{"compound": "YCuMnGe2", "space_group": "I-4m2", "system": "ε = +1.5% along [110], all other strain components zero", "method": "MACE-MPA-0 (machine-learned potential)", "softest optical mode frequency at q = 0 (negative if unstable) [cm^-1]": 90.73}
{"compound": "NbNi", "space_group": "P4/mmm", "system": "in the unit cell of VNi", "method": "HSE06", "softest optical mode frequency at q = 0 (negative if unstable) [cm^-1]": 239.5}
{"compound": "Zr5W", "space_group": "C2/m", "method": "r2SCAN", "softest optical mode frequency at q = 0 (negative if unstable) [cm^-1]": -41.29}
{"compound": "CaSeS", "space_group": "Cmcm", "method": "LDA", "softest optical mode frequency at q = 0 (negative if unstable) [cm^-1]": -67.38}